When a Si dangling bond (backed by two Si and one O) with B in place of the Si near the interface of HfO2/SiO2 on Si(001) (d = 0.6 Å into Si, interface 1: upper Si(001)/SiO2) is calculated with DFT-HSE06 (remark: one site in one model), the total spin moment in charge state 0 is 0.00 μ_B, the nearest-neighbour distance of the B atom (B–O), q = 0 is 1.356 Å and the intrinsic atomic orbital charge, B atom, q = 0 is 0.03 e. We ran ωB97M-V//PBE0-D3(BJ) on the gas-phase reaction VO(OiPr)3 + NH3 → VO(NH2)(OiPr)2 + iPrOH (remark: not checked against measurements) and found that its ΔrH(298 K) is 56.3 kJ mol⁻¹, its Gibbs free energy of reaction at 298 K and 1 bar is 40 kJ mol⁻¹, its Gibbs free energy of reaction at 500 K and 1 bar is 27 kJ mol⁻¹ and its Gibbs free energy of reaction at 700 K and 1 bar is 14 kJ mol⁻¹. We ran LDA on r²SCAN+rVV10 geometries on a free-standing (100) film of 2 cation layers cut from polar orthorhombic (Pca21) Hf0.5Zr0.5O2 (polar axis c, Hf and Zr in alternate planes, with 2 × (O replaced by 2 F) on each face per 26 Å² cell) (remark: not checked against measurements) and found that its surface energy per unit area (mean of both faces, relative to the crystal and free HF and H2O at 0 K) is -1.16 J m⁻², its E_rel w.r.t. bulk monoclinic P21/c, HF(g) and H2O(g) at 0 K is -875.6 meV per cation, its E(parent bulk) − E(monoclinic P21/c bulk) is 43.3 meV per cation and its vacuum level difference between the polar faces (positive minus negative) is 0.06 eV. When lanthanum-doped Al0.67Sc0.33N, rocksalt phase, doping level 4.17% of cation sites (unstressed, disorder represented by a single Al30Sc16La2N48 quasirandom cell) is calculated with r²SCAN+rVV10, the effective coordination number of nitrogen is 5.5 and the average first-shell bond length of N is 2.114 Å. When the reaction SiCl4(g) → SiCl3* + Cl* (dissociative adsorption; SiCl3 goes to the C atom and Cl to the Si atom) at two bonded surface atoms (bare Si and bare C) on otherwise H-passivated 4H-SiC(11-20) (surface cell area 1.07 nm²) is calculated with transition-state theory on r²SCAN+rVV10 (remark: this method missed its lab check on barriers), the log10(rate/s⁻¹) per free site from the gas at 1 Torr, 1100 °C is 1.0, the log10(rate/s⁻¹) per free site from the gas at 1 Torr, 1350 °C is 1.1, the log10(rate/s⁻¹) per free site from the gas at 1 Torr, 1600 °C is 1.2, the log10[k(1100 °C)/s⁻¹], starting from the adsorbed state is 9.8 and the log10[k(1350 °C)/s⁻¹], starting from the adsorbed state is 10.1. When the Al3Sc(111) surface reaction H2O(ad) + O(ad) → 2 OH(ad) (Al/Sc termination) is calculated with harmonic transition-state theory on rev-vdW-DF2 (remark: this method missed its lab check on barriers), the log10 of the forward rate constant in s⁻¹ at 200 °C, per site at unit coverages is 8.2, the log10 of the forward rate constant in s⁻¹ at 300 °C, per site at unit coverages is 8.9, the log10 of the forward rate constant in s⁻¹ at 400 °C, per site at unit coverages is 9.4 and the log10 kb (s⁻¹ per site, unit coverages) at 300 °C is 9.4. When sodium on the hafnium site in monoclinic hafnium dioxide (charge -2, spin 1/2, about C1 symmetry, nucleus: Hf with 7 O at 1.98 to 2.28 Å, 4.68 Å from the atom with the most spin) is calculated with DD-PBE0 on HSE06 geometries (remark: this charge is never the stable one; the isotropic part lacks core polarization), the A_iso(¹⁷⁷Hf) is 2.05 MHz and the ¹⁷⁷Hf anisotropic hyperfine parameter b (A∥ = a + 2b) is 0.30 MHz. We ran DFT-r2SCAN on an O atom (bonded to 3 In at 2.10 to 2.24 Å) in amorphous In-Ga-Zn-O (In:Ga:Zn = 3:1:2) (non-defective cell, melt-quench realization 1) (remark: such values missed their lab check; a learned potential made the glass) and found that its oxygen-17 quadrupolar coupling C_Q is 4.75 MHz and its electric field gradient asymmetry parameter is 0.46. When the gas-phase DEA reaction TaCl2Br + e⁻ → TaClBr + Cl⁻ is calculated with r²SCAN-D4//ωB97X-D3(BJ) (remark: not checked against measurements; a ground state's spin is unsure), the 0 K thermochemical limit for the reaction is 1.24 eV. When Zr-doped o-HfO2 (Pca2₁) at 50% of the cation sites, with the dopants layered in successive adjacent cation planes perpendicular to b (stress-free Hf16Zr16O64 supercell, uniform polarization switching with interchange of the polar and nonpolar layers) is calculated with DFT (LDA) (remark: not checked against measurements), the energy of the switched state relative to the initial state, with the dopant sites unchanged is 0.8 meV per formula unit and the switched charge density along c divided by two (Ps) is 56.6 μC/cm². We ran DFT-r2SCAN on the complex formed by boron on the gallium site and hydrogen in an interstitial position in wurtzite gallium(III) nitride (charge +1, Cs symmetry, local vibrational mode: the 8th highest of 13, mostly of atoms other than the defect's H and B, in a phonon gap) (remark: its lab check passed, but had no case like this) and found that its wave number within the harmonic approximation is 500 cm-1, its harmonic wavenumber with deuterium substituted for the hydrogen atom of the defect is 492 cm-1, its harmonic local-mode frequency with boron-10 substituted for the defect's boron-11 atom is 500 cm-1 and its ν̃_harm (¹⁴N → ¹⁵N at an N 1.01 Å from the defect H) is 494 cm-1. When WCl5 adsorbed on a full inhibitor layer of bis(dimethylamino)dimethylsilane (bound by SiMe2(NMe2)2 + H* → SiC4H12N* + C2H7N; 2.1 per nm²), less one molecule per cell, on amorphous SiO2 with 4.1 OH per nm² (1.45 nm² cell) is calculated with rev-vdW-DF2//r²SCAN+rVV10 (remark: not checked against measurements; a better pose may have been missed; one patch of a glass that a learned potential made; the reference layer relaxed to a lower form; the slab has a lower form), the E_ads of the molecule (negative = bound) is -0.80 eV. When the reaction Si-N + HF → Si-F + H-N of one molecule with one Si-N bond in silicon-rich amorphous SiN:H containing 13 at.% hydrogen (modeled as Si52N56H16) (one site selected for a low TS, d(Si–N) = 1.75 Å, neighbors: 3 N + 1 Si (attacked Si), 3 Si (leaving N), ∠Si–N–Si = 113°, 116° from this bond) is calculated with r²SCAN+rVV10 (remark: the glass is a bond-switching model), the ZPVE contribution to the reactant-complex energy (w.r.t. the infinitely separated molecule and glass) is 0.06 eV. We ran r²SCAN ΔSCF on r²SCAN+rVV10 geometries on a Ga atom (bonded to C, and to 3 Cu of the surface) of intact adsorbed GaMe on adsorbate-free Cu (111) facet (adsorbate coverage of 1.14 per nm²) (remark: not checked against measurements) and found that its core-level Ga 2p3/2 binding-energy shift (relative to Ga bonded to C in gaseous GaMe, after adding the adsorbate-free surface's work function) is -2.95 eV, its initial-state part of the Ga 2p3/2 shift (relative to Ga bonded to C in gaseous GaMe, after adding the adsorbate-free surface's work function) is 1.25 eV and its final-state (screening) part of the Ga 2p3/2 shift (relative to Ga bonded to C in gaseous GaMe, after adding the adsorbate-free surface's work function) is -4.20 eV. We ran PBE0-D3(BJ)//ωB97X-D3(BJ) on the gas-phase dissociative ionization e⁻ + SbOBr → SbBr + O⁺ + 2 e⁻ (remark: not checked against measurements) and found that its 0 K thermochemical limit for the reaction is 18.05 eV. When WHBr* dissociation to WH* + Br* at the (110) surface of tungsten is calculated with rev-vdW-DF2 (remark: this method missed its lab check), the intrinsic activation energy of the surface step, from the adsorbed reactant is 0.43 eV. When the aqueous GeH(SiH3)(OH)-SiH3 + HF2⁻ reaction (Ge–Si cleavage, SiGe cluster model) (extra explicit waters: 3, etchant: 1 M, mechanism: direct (no adduct), path: alternative to the lowest found) is calculated with ωB97M-V/C-PCM//B3LYP-D4 (remark: this method missed its lab check; ωB97M-V's barriers for Ge and SiGe are far above those from measured etch rates), the Gibbs free energy of activation ΔG‡ at 25 °C for the greatest climb from the reactants or any previously reached minimum is 144.6 kJ mol⁻¹. When one Cu adatom at the triangular-microfaceted B step of the Al(111) surface is calculated with transition-state theory on r²SCAN+rVV10 (remark: this method missed its lab check on barriers), the rate constant k(25 °C) per path for descent of the step by hopping is 640000 s⁻¹, the rate constant k(100 °C) per path for descent of the step by hopping is 1.4e+07 s⁻¹, the rate constant k(250 °C) per path for descent of the step by hopping is 4.6e+08 s⁻¹ and the rate constant k(400 °C) per path for descent of the step by hopping is 3.2e+09 s⁻¹. When erbium on the indium site in indium gallium zinc oxide [R3m, rhombohedral] (modeled as ordered, uncharged defect) is calculated with PBEsol (partly with r²SCAN force constants) + T-matrix (remark: not checked against measurements; the real, disordered material conducts heat much less well), the phonon-scattering resonance frequency f_res is 2.0 THz. We ran transition-state theory on r²SCAN+rVV10 (no better than guessing on published processes) on the initial uptake of tricarbonyl(cycloheptatriene)molybdenum after the inhibitor ethanol (100 Pa; a full layer wherever it stays) on bare Mo(110) surface relative to amorphous SiO2 with 4.1 OH nm⁻² (P_prec = 10 Pa) (remark: this method missed its lab check on sticking probabilities; first steps on ideal surfaces, not a film's selectivity; one patch of a glass that a learned potential made; the limits are for a further step that takes 1 s or no time; the slab has a lower form; this approach missed its lab check on selectivity; uptake on Mo(110) is rough; uptake on SiO2 may be too low) and found that its lower bound on the uptake rate on Mo(110) relative to that on SiO2 at 250 °C, as log10 is -12.1, its lower bound on the uptake rate on Mo(110) relative to that on SiO2 at 350 °C, as log10 is -10.5, its upper limit of log10 of the uptake rate on Mo(110) over that on SiO2 at 250 °C is -9.4 and its upper limit of log10 of the uptake rate on Mo(110) over that on SiO2 at 350 °C is -6.2. We ran DFT-r2SCAN on N occupying the oxygen site in amorphous 5:1:6 In-Ga-Zn oxide (charge -1, as a nitride ion, with N bonded to Zn at 1.92 Å, Zn at 1.93 Å, Zn at 1.96 Å, In at 2.12 Å) (remark: a learned potential made the glass; in a larger cell the conduction band may take its electrons) and found that its highest defect-mode frequency in the harmonic, fixed-host approximation is 595 cm-1 and its Bader partial charge on that nitrogen is -1.51 e. When O at an interstitial site in amorphous In-Ga-Zn oxide (In:Ga:Zn = 2:3:1 at. ratio) (at a site where it rests at charge 0 as a peroxide ion, with O bonded to Ga at 1.93 Å, In at 2.18 Å, In at 2.41 Å, and O bonded to Ga at 2.04 Å, Ga at 2.25 Å) is calculated with DFT-r2SCAN (remark: a learned potential made the glass; not checked against measurements, and a related check on crystals missed; a single hole may be bound too weakly; one site in one model), the transition level ε(0/-1) measured down from the CBM is 0.97 eV, the transition level ε(-1/-2) measured down from the CBM is 1.16 eV, the transition level ε(0/-1) measured from the VBM is 0.63 eV and the transition level ε(-1/-2) measured from the VBM is 0.44 eV. When the gas-phase reaction Pd(CO)3 → Pd(CO)2 + CO is calculated with PBE0-D3(BJ) (remark: not checked against measurements), the BDE_298 is 77.6 kJ mol⁻¹ and the entropy change of the reaction at 298 K and 1 bar is 142 J/(mol K). We ran DFT-HSE06 on nitrogen on the tellurium site in 2H-molybdenum ditelluride [P63/mmc, hexagonal] (Δμi = 0 for all elements, relative to the elemental phases) (remark: not checked against measurements) and found that its defect formation energy with EF halfway between the VBM and CBM is 1.24 eV, its most stable charge state with the Fermi level at midgap is -1 e, its formation energy E_f of the defect with charge 0 for a Fermi level at the top of the valence band is 1.30 eV and its formation energy E_f of the defect with charge -1 for a Fermi level at the top of the valence band is 1.85 eV.